With r2SCAN, we obtain for Cu6Zn8Si (space group R-3) a reflectivity (450 nm) of 56 %, a reflectivity (550 nm) of 66 %, a reflectivity (633 nm) of 71 % and a reflectivity (650 nm) of 72 %.
Calculations on BaMnUO6 (space group P312) with HSE06 yield a max. abs. magnetic moment per Mn atom (within atomic spheres) of 2.64 Bohr magnetons.
Calculations on Ba2GaBi3 (space group Pmm2) with r2SCAN+rVV10 yield a ρλ along the worst axis of 32.5 ×10⁻¹⁶ Ω m².
Calculations on Zn2Mn(AsO4)2 (space group P-1) with r2SCAN+U yield a nearest-neighbour As–O distance of 1.68 angstrom, a nearest-neighbour Zn–O distance of 1.99 angstrom and a nearest-neighbour Mn–O distance of 2.05 angstrom.
Calculations on MgAl2O4 (space group Cm) with r2SCAN yield an average QTAIM atomic volume of Mg of 4.7 Å3, an average QTAIM atomic volume of Al of 3.3 Å3 and an average QTAIM atomic volume of O of 13.6 Å3.
With r2SCAN, we obtain for VRh2Zn (space group Fm-3m) an average V Bader charge of 1.26 e, an average Rh Bader charge of -0.80 e and an average Zn Bader charge of 0.34 e.
Calculations on Hf3Co2NiGa3 (space group P-62m) with r2SCAN yield a Ga-site V_zz of 4.44 ×10²¹ V/m², an electric field gradient asymmetry η at the gallium nucleus of 0.70, a magnitude of C_Q(Ga) of 18.4 MHz and a highest nuclear quadrupole resonance frequency of gallium of 9.90 MHz.
Calculations on C14H26N4O10 (space group P-1) with r2SCAN+rVV10 yield an average electron effective mass of 43.00 m0.
Calculations on CoFeGe2O6 (space group C2/c) with r2SCAN+U yield a bulk modulus of 135 GPa.
With r2SCAN+rVV10, we obtain for HgFe2S2 (space group I4/mmm) a magnitude of the spin contribution to the iron magnetic moment in the presence of SOC of 2.90 Bohr magnetons.
With r2SCAN, we obtain for Ru2HfIn (space group Fm-3m) a bare conduction-electron plasma energy E_p of 4.16 eV, a lowest plasmon energy of 13.96 eV, a solar absorptance α_s (opaque) of 49 %, a light transmittance τ_v of a 10 nm layer of 27 % and an avg. Im ε_inter for λ from 800 to 2500 nm of 19.
Calculations on C14 Laves phase Na2Ba (space group P63/mmc) with r2SCAN yield a minimum Na–Na interatomic distance of 3.66 angstrom and a nearest-neighbour Na–Ba distance of 4.27 angstrom.
With r2SCAN, we obtain for Sc6In2CN (space group Fm-3m) an E_form of -1.1 eV atom⁻¹.
Calculations on Sc2TaIr5B2 (space group P4/mbm) with r2SCAN yield a ρλ along the worst axis of 154 ×10⁻¹⁶ Ω m².
With r2SCAN, we obtain for Sr3Al2MoO9 (space group P-3m1) an atomic volume of 11 Å³ per atom.
Calculations on AuSn (space group Fddd) with r2SCAN yield a plasma frequency ω_p of 8.06 eV, a Fermi velocity v_F (rms) of 11.1 ×10⁵ m/s, an electrical resistivity times electron MFP of 9.01 ×10⁻¹⁶ Ω m², a minimum plasma frequency of 7.63 eV, a ħω_p (max) of 8.35 eV and a figure of merit ρλ along the optimal transport axis of 8.57 ×10⁻¹⁶ Ω m².
With r2SCAN, we obtain for Pd12GaSb3 (space group P4/mmm) an atomic volume of 16 Å³ per atom.
With r2SCAN, we obtain for ZrTa4Ru5 (space group P4/mmm) a reflectivity (450 nm) of 54 %, a reflectivity (550 nm) of 51 %, a reflectivity (633 nm) of 50 % and a reflectivity (650 nm) of 50 %.
With r2SCAN, we obtain for La5Au2Sb (space group I4/mcm) an E_form of -0.8 eV atom⁻¹.
With r2SCAN, we obtain for Ca2PdPt3Sn4 (space group P-4m2) a hyperbolic spectral bandwidth Δ(ħω) of 0.00 eV and an avg. Im ε_inter for λ from 800 to 2500 nm of 39.
Calculations on AgC3O4N (space group Pbca) with r2SCAN yield a VB1–VB2 splitting of 0.00 eV.
Calculations on CsHPO3F (space group P-1) with r2SCAN yield a magnitude of C_Q(H) of 0.141 MHz, a highest nuclear quadrupole resonance frequency of hydrogen of 0.111 MHz, a P-site V_zz of 7.57 ×10²¹ V/m², an electric field gradient asymmetry η at the phosphorus nucleus of 0.98, a F-site V_zz of 16.6 ×10²¹ V/m² and an electric field gradient asymmetry η at the fluorine nucleus of 0.05.
Calculations on Ba2Au5Ga5 (space group Amm2) with r2SCAN yield a nearest-neighbour Au–Ga distance of 2.56 angstrom, a nearest-neighbour Ba–Au distance of 3.42 angstrom and a nearest-neighbour Ba–Ga distance of 3.50 angstrom.
With r2SCAN+rVV10, we obtain for BaSnBi (space group Cmcm) a DOS at E_F of 0.37 per eV per atom.
With r2SCAN, we obtain for Hf6MnGa2 (space group P-62m) a plasma frequency ω_p of 2.18 eV, a Fermi velocity v_F (rms) of 2.18 ×10⁵ m/s, an electrical resistivity times electron MFP of 24.6 ×10⁻¹⁶ Ω m², a minimum plasma frequency of 1.46 eV, a ħω_p (max) of 3.15 eV and a figure of merit ρλ along the optimal transport axis of 12.4 ×10⁻¹⁶ Ω m².
Calculations on CaPdSi (space group P2_13) with r2SCAN yield a bare conduction-electron plasma energy E_p of 2.68 eV, a lowest plasmon energy of 12.55 eV, a −ε_1/ε_2 at 633 nm of 0.06, a solar absorptance α_s (opaque) of 44 %, a light transmittance τ_v of a 10 nm layer of 26 % and an avg. Im ε_inter for λ from 800 to 2500 nm of 34.
With r2SCAN, we obtain for Ba2Pd4SnGe3 (space group P-4m2) an atomic volume of 22 Å³ per atom.
With r2SCAN, we obtain for BiIrO4 (space group C2/c) a N_6s(E_F) of Bi in states/(eV·Bi atom) of 0.019, a N_6p(E_F) of Bi in states/(eV·Bi atom) of 0.048, a N_5d(E_F) of Ir in states/(eV·Ir atom) of 0.85 and a N_2p(E_F) of O in states/(eV·O atom) of 0.18.
Calculations on Sr2MgIrO6 (space group Fm-3m) with r2SCAN yield an average spin moment per Ir atom including induced moments of 2.74 Bohr magnetons.
Calculations on Sc2Co3Ru (space group P6_3/mmc) with r2SCAN yield a Sc-site V_zz of 0.63 ×10²¹ V/m², an electric field gradient asymmetry η at the scandium nucleus of 0.00, a magnitude of C_Q(Sc) of 3.35 MHz, a highest nuclear quadrupole resonance frequency of scandium of 0.719 MHz, a Co-site V_zz of 2.18 ×10²¹ V/m² and an electric field gradient asymmetry η at the cobalt nucleus of 0.68.
Calculations on Sr2TiO(AsO4)2 (space group Cc) with r2SCAN yield a shear modulus of 47.4 GPa, a modulus of elasticity of 122 GPa, a Poisson's ratio (μ) of 0.29, a volumetric mass density of 4.67 g/cm^3, a bulk modulus −V(∂P/∂V) of 92.7 GPa and an A^U of 0.72.
With r2SCAN+rVV10, we obtain for pyrite-type CdSe2 a band-gap shift per unit pressure of 9.2 meV/GPa, a calculated hydrostatic deformation potential of the gap (dE_g/dlnV) of -0.56 eV, a calculated hydrostatic deformation potential of the lowest direct gap (dE/d ln V) of -1.37 eV and a bulk modulus −V(∂P/∂V) of 60.5 GPa.